Calculated properties

Q: What does r²SCAN give for full-Heusler Fe2VGe?
A: The E_form is -0.14 eV per atom.

Task: estimate the r²SCAN+rVV10 result for calcium selenogallate (CaGa2Se4) (space group I-4).
Answer: E_form -1.12 eV per atom

Task: estimate the GGA-PBE result for HfNiPH (space group Pnma).
Answer: magnetic moment per atom 0.00 μ_B/atom

Task: estimate the r²SCAN with spin-orbit coupling in second variation result for MnZrTe3 (space group R-3).
Answer: MAE per unit volume K from r2SCAN -0.07 MJ/m³, magnetocrystalline anisotropy energy per magnetic atom (r2SCAN) -0.063 meV and μ_orb of the most magnetic atom (r2SCAN) 0.026 Bohr magnetons

Task: estimate the r²SCAN result for RhPtZn2 (space group Fm-3m).
Answer: bulk elastic modulus 200 GPa

Q: What does r²SCAN give for BaNi2AsP (space group P4/nmm)?
A: The magnetic moment per atom is 0.00 μ_B/atom.

Task: estimate the GGA-PBE result for LiPrOSe (space group P4/nmm).
Answer: E_form -2.32 eV per atom

Q: What does r²SCAN+U give for chromium antimonate (CrSbO4) (space group P2_1/c)?
A: The calculated density is 6.06 g cm⁻³ and the E_hull (compound itself excluded from the hull) is -115 meV per atom.